First-principles data

1. Ta$_{2}$NbMoC$_{3}$ in Pm, no. 6: PET-OMat-S (machine-learned potential) bulk modulus B 265 GPa
2. Zr$_{2}$Sn$_{2}$S$_{7}$Se in P3m1, no. 156: PBE+D3(BJ) bulk modulus B 38 GPa
3. TiCrH in Amm2: PBEsol bulk modulus B 180 GPa
4. FeCo2Ni in P4/mmm: EAM (force field) bulk modulus B 161 GPa
5. IrCoSi$_{2}$ in P2$_{1}$, no. 4: SevenNet-l3i5 (machine-learned potential) bulk modulus B 234 GPa
6. Y$_{2}$Al$_{2}$GeSi in C2/m, no. 12: PET-OMAD-S (machine-learned potential) bulk modulus B 85 GPa
7. half-Heusler yttrium platinum antimonide: r2SCAN+rVV10 bulk modulus B 111 GPa
8. SrCaPt$_{2}$Cd in Imm2, no. 44: SevenNet-0 (machine-learned potential) bulk modulus B 69 GPa